DFT results

crystal & symmetry & case & functional & remark & result \\
\hline
(111) Ba2FeTaO6 surface & Fm-3m & outermost layer half a layer of Fe, subsurface BaO3 & r²SCAN+U & - & surface energy σ 1.36 J/m² \\
wurtzite GaSb & P63mc & Ga on Sb's site, in the growth that favours it most & r²SCAN+rVV10 with HSE06 band edges & further charges may be stable & E_form at the VBM (q = -1) 1.09 eV; E_form at the VBM (q = -2) 1.19 eV \\
Sr2Bi2O2S3 & C2/m & O vacancy & r²SCAN with HSE06 band edges & - & zero-phonon line for hole capture in charge state +1 1.08 eV; reorganization energy for hole capture by the q = +1 defect 1.17 eV; average phonon energy for hole capture in charge state +1 13 meV; lower-bound Huang-Rhys factor for capture of a hole by the defect with charge +1 88.3; classical barrier height Eb for nonradiative h⁺ capture at q = +1 0.00 eV \\
TlCuSe & P4/nmm & - & HSE & - & calculated bandgap in the monolayer limit 1.37 eV \\